beta-gallium oxide, vacancy–F complex (VO–FO), at the global minimum of its migration energy profile by HSE06 hybrid DFT (remark: a rival form or path lies close; not checked against measurements) -> charge-state +1 relaxation volume, Fermi level pinned to the valence band edge -1.7 Å3, Ω<sub>rel</sub> for q = +1 with E<sub>F</sub> at the conduction-band minimum 5.7 Å3
bixbyite indium oxide, Ni replacing In (NiIn), minimum-energy configuration at every charge state by r2SCAN meta-GGA (remark: not checked against measurements) -> charge-state -1 relaxation volume, Fermi level pinned to the valence band edge -5.5 Å3, Ω<sub>rel</sub> for q = -1 with E<sub>F</sub> at the conduction-band minimum -10.9 Å3
zinc-blende gallium phosphide in F-43m, H–Mg complex (H<sub>i</sub>–Mg<sub>Ga</sub>), minimum-energy configuration at every charge state by r2SCAN meta-GGA (remark: the pair may not be bound; not checked against measurements) -> charge-state -2 relaxation volume, Fermi level pinned to the valence band edge 9.5 Å3, Ω<sub>rel</sub> for q = -2 with E<sub>F</sub> at the conduction-band minimum 15.7 Å3, minimum dE_f/dε over defect orientations for biaxial tensile strain in the (001) plane, q = -2, E<sub>F</sub> at the VBM -65 meV/%, largest (most positive) strain derivative of the formation energy among defect orientations, (001) biaxial tension, charge state -2, Fermi level at the valence band maximum -49 meV/%, rate of change of the formation energy with uniaxial-stress tensile strain along [110], q = -2, Fermi energy at the valence band edge, lowest value over orientations -46 meV/%, formation energy change per unit tensile strain under [110] uniaxial stress, highest value over orientations, q = -2, E<sub>F</sub> at the valence band maximum -3 meV/%
α-Al2O3 in R-3c, P on O's site, in its lowest form at each charge by r2SCAN meta-GGA (remark: not checked against measurements) -> charge-state -1 relaxation volume, Fermi level pinned to the valence band edge 19.5 Å3, Ω<sub>rel</sub> for q = -1 with E<sub>F</sub> at the conduction-band minimum 11.6 Å3, change in formation energy per unit tensile biaxial strain in the (001) plane for charge state -1 with the Fermi level at the valence band maximum -595 meV/%, rate of change of the formation energy with uniaxial-stress tensile strain along [100], q = -1, Fermi energy at the valence band edge, lowest value over orientations -219 meV/%, formation energy change per unit tensile strain under [100] uniaxial stress, highest value over orientations, q = -1, E<sub>F</sub> at the valence band maximum -192 meV/%
monoclinic HfO2 in P21/c, interstitial Br, in the lowest form on its migration path by DFT (PBEsol) (remark: a rival form or path lies close; not checked against measurements) -> charge-state +1 relaxation volume, Fermi level pinned to the valence band edge 24.1 Å3, Ω<sub>rel</sub> for q = +1 with E<sub>F</sub> at the conduction-band minimum 25.6 Å3
PtAl2 in Fm-3m, C trapped at a vacancy of Al, C next to 4 Al and 1 Pt, host Pt displaced off the lattice sites by r2SCAN meta-GGA (remark: rough, from a coarse k-mesh) -> trace of the relaxation volume tensor -10.4 Å3
IGZO (InGaZnO<sub>4</sub>) in P2/m, Zn–Sn complex (ZnGa–SnGa), ordered cations, ground-state configuration in each charge state by DD-r2SCAN (remark: not checked against measurements) -> charge-state +1 relaxation volume, Fermi level pinned to the valence band edge 13.4 Å3, Ω<sub>rel</sub> for q = +1 with E<sub>F</sub> at the conduction-band minimum 17.1 Å3
HfZrO4 in Pc, interstitial Zn, an ordered alloy, in the lowest form on its migration path by r2SCAN meta-GGA (remark: a rival form or path lies close; not checked against measurements) -> charge-state +2 relaxation volume, Fermi level pinned to the valence band edge 12.5 Å3, Ω<sub>rel</sub> for q = +2 with E<sub>F</sub> at the conduction-band minimum 16.7 Å3
wurtzite aluminum nitride in P6<sub>3</sub>mc, Zn interstitial (Zn<sub>i</sub>), at the global minimum of its migration energy profile by HSE06 hybrid DFT (remark: a rival form or path lies close; not checked against measurements) -> charge-state +2 relaxation volume, Fermi level pinned to the valence band edge 11.7 Å3, Ω<sub>rel</sub> for q = +2 with E<sub>F</sub> at the conduction-band minimum 25.7 Å3
hexagonal La2O3 in P-3m1, interstitial C, in the lowest form on its migration path by DFT (PBEsol) (remark: a rival form or path lies close; not checked against measurements) -> charge-state -2 relaxation volume, Fermi level pinned to the valence band edge 19.5 Å3, Ω<sub>rel</sub> for q = -2 with E<sub>F</sub> at the conduction-band minimum 18.9 Å3
3C-silicon carbide in F-43m, missing Si atom (VSi), minimum-energy configuration at every charge state by DD-r2SCAN (remark: not checked against measurements) -> charge-state -1 relaxation volume, Fermi level pinned to the valence band edge 2.5 Å3, Ω<sub>rel</sub> for q = -1 with E<sub>F</sub> at the conduction-band minimum 2.8 Å3, change in formation energy per unit tensile biaxial strain in the (001) plane for charge state -1 with the Fermi level at the valence band maximum -50 meV/%, linear coefficient of E<sub>f</sub>(ε) for uniaxial stress in the [110] direction, ε > 0 in tension, charge state -1, ε<sub>F</sub> at the VBM -26 meV/%
CoSi2 in Fm-3m, interstitial Zr by r2SCAN meta-GGA -> relaxation volume in a 192-site supercell 22.8 Å3, distance from the point-defect atom to the closest silicon atom 2.54 Å, QTAIM charge of the Zr defect atom 1.33 e